Simulation summary

Calculations on In2GaTe3 in C2/m with r2SCAN yield an average distance between In and its 6 nearest neighbours of 3.076 Å.
With r2SCAN, we obtain for indium niobate in P2/c an average distance between In and its 6 nearest neighbours of 2.175 Å.
With r2SCAN, we obtain for indium tantalate in C2/m an average distance between In and its 6 nearest neighbours of 2.182 Å.
With r2SCAN, we obtain for Y4In5Se3 in C2/m an average distance between In and its 6 nearest neighbours of 3.179 Å and an average distance between Y and its 6 nearest neighbours of 3.074 Å.
Calculations on Tl3InTe2 in Cm with PBEsol yield an average distance between In and its 6 nearest neighbours of 3.184 Å and an average distance between Tl and its 6 nearest neighbours of 3.274 Å.
Calculations on CaScInO4 in Cmc21 with HSE06 yield an average distance between In and its 6 nearest neighbours of 2.197 Å.
Calculations on Sc5InSb2Te4 in P1 with r2SCAN yield an average distance between In and its 6 nearest neighbours of 3.100 Å.
Calculations on thortveitite-type indium disilicate with PBEsol yield an average distance between In and its 6 nearest neighbours of 2.175 Å.
Calculations on ordered LaIn0.5Ga0.5O3 in C2/m with HSE06 yield an average distance between In and its 6 nearest neighbours of 2.147 Å and an average distance between Ga and its 6 nearest neighbours of 1.995 Å.
Calculations on Y2Sc4AlIn3N10 in C2 with r2SCAN yield an average distance between In and its 6 nearest neighbours of 2.330 Å and an average distance between Al and its 6 nearest neighbours of 2.192 Å.
Calculations on Ag3InGa2Se6 in C2/m with PBEsol yield an average distance between In and its 6 nearest neighbours of 2.767 Å and an average distance between Ga and its 6 nearest neighbours of 2.643 Å.
Calculations on ordered Y3RhAl2.5In0.5Ge2 in Amm2 with r2SCAN yield an average distance between In and its 6 nearest neighbours of 2.825 Å.
With HSE06, we obtain for ordered In0.25Ga0.75VO4 in C2 an average distance between In and its 6 nearest neighbours of 2.131 Å and an average distance between Ga and its 6 nearest neighbours of 2.017 Å.
With r2SCAN, we obtain for ordered In0.6Al0.4As in C2/m an average distance between In and its 6 nearest neighbours of 2.838 Å.